| crystal | space group | theory | average surface energy of the equilibrium crystal shape from slabs relaxed with a machine-learned potential rather than DFT [J/m2] | fractional contribution of the dominant facet family to the Wulff surface area, using MLFF-relaxed rather than DFT-relaxed slabs [%] | equilibrium crystal shape (ECS) flatness (slabs relaxed by ML potential, not DFT) | elongation of the equilibrium crystal shape from slabs relaxed with a machine-learned potential rather than DFT | sphericity Ψ of the Wulff construction from slabs optimized with a machine-learned interatomic potential and not with DFT |
|---|---|---|---|---|---|---|---|
| BaGdCo3B3F | P4/nmm | a learned potential, on slabs that it relaxed and DFT didn't | 0.98 | 66 | 4.03 | 1 | 0.69 |